Relaxed structures from a DFT study of F on O's site next to Hf on La's site in La2O3 (P-3m1); on the O site with 6 La at a mean 2.73 Å

They can include metastable forms, forms that only their symmetry keeps from distorting, and reference structures, such as a clean host or a free molecule. Many lattices were held, and may come from another functional. Learned potentials proposed many of the starting structures, and made any amorphous part.

A supercell with the defect (1 F, 1 Hf, 47 La and 71 O atoms, charge -1, net moment 1 μB), relaxed in HSE06:
120
Lattice="0 13.6321 0 11.8057 -6.816 0 0 -6.816 -12.254" pbc="T T T"
O 3.935 -6.881 -12.15
O 0.005 0.075 -12.163
O 1.961 3.41 -12.235
F 0.193 6.623 -12.15
O 9.851 -9.946 -12.064
O 5.78 -3.502 -12.138
O 3.795 -0.064 -12.125
La 7.816 -4.517 -10.76
La 5.742 -1.227 -10.78
La 9.847 -1.13 -10.761
La 3.977 2.205 -10.76
La 7.986 2.337 -10.824
La 5.92 -7.963 -10.719
La 9.852 -7.91 -10.72
La 3.916 -4.614 -10.744
La 0.004 -4.439 -10.72
La 1.931 -1.089 -10.718
La 0.019 2.293 -10.723
La 2.072 5.612 -10.676
O 5.993 1.079 -10.264
O 7.847 -2.199 -10.223
O 1.911 -5.736 -10.084
O 5.907 -5.704 -10.065
O 9.819 -5.576 -10.081
O 3.855 -2.324 -10.075
O 9.92 1.141 -10.101
O 4.005 4.471 -10.058
O 0.008 4.584 -10.064
O 7.878 -9.062 -10.047
O 11.802 -9.056 -9.999
O 1.978 1.166 -10.042
O 5.845 -1.158 -8.383
O 7.898 2.26 -8.389
O 5.914 -7.958 -8.282
O 3.909 -4.582 -8.322
O 0.023 -4.514 -8.284
O 7.833 -4.493 -8.339
O 1.962 -1.119 -8.26
O 9.807 -1.137 -8.348
O 3.994 2.217 -8.333
O 0.02 2.299 -8.275
O 2.026 5.623 -8.261
O 9.832 -7.894 -8.242
La 9.827 -5.603 -7.661
La 7.835 -2.248 -7.678
La 11.777 -2.239 -7.651
La 5.96 1.118 -7.709
La 9.859 1.153 -7.68
La 11.784 -9.062 -7.602
La 5.879 -5.685 -7.632
La 3.914 -2.309 -7.64
La 1.995 1.136 -7.629
La 4.016 4.498 -7.594
La 7.88 4.511 -7.648
La 1.964 7.911 -7.643
O 5.856 -3.376 -6.184
O 9.787 -3.369 -6.215
O 7.807 -0.011 -6.2
O 11.775 -0.019 -6.196
O 5.953 3.333 -6.217
O 9.809 3.359 -6.209
O 7.842 -6.751 -6.093
O 1.989 -3.443 -6.111
O 0.022 0.035 -6.108
O 3.941 -0.035 -6.096
O 2.04 3.353 -6.063
O 3.987 6.846 -6.133
La 9.795 -7.879 -4.633
La 3.878 -4.557 -4.596
La 7.869 -4.574 -4.624
La 1.958 -1.176 -4.607
La 9.801 -1.155 -4.627
La 5.861 -1.13 -4.612
La 7.856 2.248 -4.623
La 11.8 2.226 -4.639
La 0.087 2.264 -4.605
La 3.91 2.277 -4.555
La 1.986 5.574 -4.543
La 6.028 5.792 -4.492
O 9.923 -5.589 -4.016
O 7.838 -2.251 -3.976
O 11.714 -2.295 -3.993
O 9.824 1.121 -3.979
O 7.914 4.45 -3.989
O 11.786 4.49 -4.013
O 1.952 7.886 -3.964
O 3.924 -2.292 -3.921
O 1.963 1.041 -3.939
O 5.905 1.143 -3.935
O 4.05 4.581 -3.933
O 5.829 8.07 -3.931
O 8.085 -4.425 -2.164
O 1.967 -1.144 -2.151
O 5.884 -1.109 -2.164
O 9.861 -1.115 -2.189
O 10.079 5.831 -2.188
O 0.013 9.04 -2.212
O 3.947 2.192 -2.128
O 7.891 2.323 -2.135
O 1.904 5.683 -2.138
O 3.946 9.057 -2.098
Hf 9.528 -5.847 -1.936
O 11.404 -4.851 -1.902
O 5.848 5.658 -1.947
La 11.762 -2.426 -1.555
La 1.905 1.184 -1.569
La 7.977 4.687 -1.614
La 6.054 7.981 -1.579
La 0.054 11.266 -1.567
La 3.95 -2.28 -1.509
La 7.881 -2.189 -1.517
La 9.84 1.139 -1.532
La 5.938 1.158 -1.509
La 3.845 4.478 -1.529
La 1.975 7.909 -1.508
O 8.387 7.08 -0.318
O 6.022 -3.378 -0.058
O 9.936 3.535 -0.077
O 7.887 0.039 -0.021
O 1.849 3.336 -0.003
